First-principles data

InAl2GaSb3As (Pm), under biaxial strain of +2% in the (001) plane, other dimensions fixed by r²SCAN+D3(BJ) => computed E_gap 0.00 eV
IrRu3 (Pm-3m) by HSE12 => computed E_gap 0.00 eV
Pb5SnTe6 (C2/m) by HSE06 => computed E_gap 0.91 eV
Mg3Pd4In2 (P-3m1) by MVS => computed E_gap 0.00 eV